Simulation summary

Compound	Symmetry	System	Functional	Strain energy [meV/atom]	Mean biaxial stress (tension positive) [GPa]
antiperovskite Sr3NSb	Pm-3m, cubic	+2.4% biaxial strain parallel to (111)	PET-OMAD-S+D3(BJ) (machine-learned potential)	10.87	2.669